| compound | symmetry | case | method | result |
|---|---|---|---|---|
| MgHfCu₂ | P4/mmm | - | GGA-PBEsol | directionally averaged resistivity–mean free path product 9.255 10⁻¹⁶ Ω m²; ρλ perpendicular to the c-axis 8.633 10⁻¹⁶ Ω m²; ρ0λ along c 10.82 10⁻¹⁶ Ω m²; νH 0.322 |
| PtCuAgZn | P4mm | - | GGA-PBEsol | directionally averaged resistivity–mean free path product 10.29 10⁻¹⁶ Ω m²; ρλ perpendicular to the c-axis 10.45 10⁻¹⁶ Ω m²; ρ0λ along c 9.990 10⁻¹⁶ Ω m²; νH 0.361; isotropic aggregate VP 4.212 km/s; polycrystalline transverse sound velocity 1.962 km/s |
| TiCuZn | P4mm | cell parameters taken from TiRhZn | GGA-PBEsol | directionally averaged resistivity–mean free path product 11.59 10⁻¹⁶ Ω m²; ρλ perpendicular to the c-axis 9.936 10⁻¹⁶ Ω m²; ρ0λ along c 17.39 10⁻¹⁶ Ω m² |
| ZrNbCB | P4/mmm | - | GGA-PBEsol | directionally averaged resistivity–mean free path product 22.87 10⁻¹⁶ Ω m²; ρλ perpendicular to the c-axis 24.61 10⁻¹⁶ Ω m²; ρ0λ along c 20.04 10⁻¹⁶ Ω m²; νH 0.231; isotropic aggregate VP 7.990 km/s; polycrystalline transverse sound velocity 4.727 km/s |
| Ba₂CaAl | P4/mmm | - | GGA-PBEsol | directionally averaged resistivity–mean free path product 27.48 10⁻¹⁶ Ω m²; ρλ perpendicular to the c-axis 22.63 10⁻¹⁶ Ω m²; ρ0λ along c 48.17 10⁻¹⁶ Ω m²; νH 0.220; isotropic aggregate VP 2.981 km/s; polycrystalline transverse sound velocity 1.786 km/s |
| TiTaAuC | R3m | - | GGA-PBEsol | directionally averaged resistivity–mean free path product 42.49 10⁻¹⁶ Ω m²; ρλ perpendicular to the c-axis 35.57 10⁻¹⁶ Ω m²; ρ0λ along c 69.58 10⁻¹⁶ Ω m²; νH 0.327; isotropic aggregate VP 4.849 km/s; polycrystalline transverse sound velocity 2.457 km/s |
| MgAgZn₂ | I4̄m2 | - | r²SCAN | directionally averaged resistivity–mean free path product 11.30 10⁻¹⁶ Ω m²; ρλ perpendicular to the c-axis 11.10 10⁻¹⁶ Ω m²; ρ0λ along c 11.73 10⁻¹⁶ Ω m²; νH 0.388; isotropic aggregate VP 3.894 km/s; polycrystalline transverse sound velocity 1.665 km/s |
| ZrTaNb | P3m1 | - | GGA-PBEsol | directionally averaged resistivity–mean free path product 7.848 10⁻¹⁶ Ω m²; ρλ perpendicular to the c-axis 8.993 10⁻¹⁶ Ω m²; ρ0λ along c 6.255 10⁻¹⁶ Ω m²; νH 0.388; isotropic aggregate VP 4.326 km/s; polycrystalline transverse sound velocity 1.854 km/s |